Calculated properties

| Formula | Space group | Theory | Result |
|---|---|---|---|
| Mg3ZnSe3Te | Pm | PBEsol | bulk modulus 48 GPa |
| CdCu₂SiS₂Se₂ | Fmm2 | HSE06 | lattice constant a 7.897 Å; lattice constant b 7.967 Å; lattice constant c 10.69 Å; density 4.833 g/cm³; mean distance to the nearest neighbour 2.283 Å; shortest distance from Cd to its first shell of neighbours 2.590 Å |